DFT results

Within r²SCAN, CsCuHfS3 (Cmcm) is found to have a volume of 23.8 Å³ per atom.

Within r2SCAN+rVV10, C3Sb4 (P-3m1) is found to have a formation energy of 0.03 eV per atom.

Cu3AlAs2 (No. 122) was studied in r2SCAN+rVV10, where its volume equals 15.8 Å³ per atom.

Mn4O5(OH)3 (No. 6) was studied in r2SCAN+U, where its largest atomic moment equals 3.31 μB, its magnetisation equals 0.00 T and its lead of parallel spins over the best other order equals -21 meV per magnetic atom.

DyFeO3 (Pnma) was studied in r²SCAN, where its shear modulus equals 89 GPa and its Young's modulus equals 232 GPa.

CrFe3As3 (No. 12) was studied in r2SCAN+rVV10, where its formation energy equals -0.13 eV per atom.

In2TeSe5 (No. 1) was studied in r2SCAN+rVV10, where its calculated least direct gap equals 0.22 eV.

MgZn2O3 (No. 36) was studied in r²SCAN, where its density equals 4.76 g/cm³ and its cohesive energy equals 4.24 eV/atom.